DFT results

[r2SCAN+rVV10] SiO2(101) (α-cristobalite, 4.9 single silanols/nm²), band of the N-C stretch of CH2 bonded to C and N (mixed with the C-C stretch of CH3 bonded to C; the lower in wavenumber of 2 such; one mode per cell) at the reacting site after the step O-H* + Hf(NEtMe)4 → O-Hf(NEtMe)3* + HNEtMe, 1.6 nm² cell (remark: not checked against measurements; the product may have lower forms): infrared intensity per cell for polarization perpendicular to the surface = 12 km/mol